First-principles data

We ran HSE06 on r2SCAN+rVV10 geometries on wurtzite Al0.75Sc0.25N with Y on 8.33% of the cation sites ((0001) film at -3% biaxial strain, one quasi-random Al32Sc12Y4N48 cell, lowest unconstrained path found for polarization reversal in 48 formula units) (remark: not checked against measurements) and found that its energy barrier for polarization reversal is 65.4 meV per formula unit.
When a C atom occupying an O lattice site (C_O) in monoclinic O₂Zr in P2₁/c (charge -1, spin 1/2, on the O site with 4 Zr at a mean 2.21 Å, about C1 symmetry, nucleus: Zr with 6 O at 2.10 to 2.25 Å and 1 C at 2.24 Å, 2.24 Å from the atom with the most spin) is calculated with r2SCAN on HSE06 geometries (remark: this charge is never the stable one; the isotropic part lacks core polarization; in a test radical the isotropic part was over 25% off the all-electron value), the axial hyperfine parameter b of ⁹¹Zr (defined by A∥ = a + 2b) is 0.63 MHz.